Computed values

| compound | symmetry | case | method | result | observed |
|---|---|---|---|---|---|
| RuTe2 | #205 | - | DFT-PBEsol | average nearest-neighbor distance ⟨d_NN⟩ 2.647 Å; lattice parameter a 6.400 Å; mean bond length between the Te site and its 4 nearest neighbours 2.696 Å | a = 6.373 Å (pyrite type (C2)) |
| paraelectric LiNbO3 | R-3c | +1% biaxial strain in the (0001) plane | HSE06@PBE | computed band gap E_g 4.41 eV | unstrained LiNbO3 (R3c): band gap 4.0 eV (approximate value) |